| formula | symmetry | functional | elastic Debye temperature [K] |
|---|---|---|---|
| H$_{4}$Hg$_{2}$N$_{2}$BrCl | Pmm2, orthorhombic | r2SCAN+D3(BJ) | 171.9 |
| TaAg3Pt5 | Imm2 | EAM (force field) | 209.7 |
| Rb$_{2}$PdCl$_{3}$I | Amm2, orthorhombic | PBEsol | 141.2 |
| Cu3SnSb | P21/m | PET-OMat-S (machine-learned potential) | 191.9 |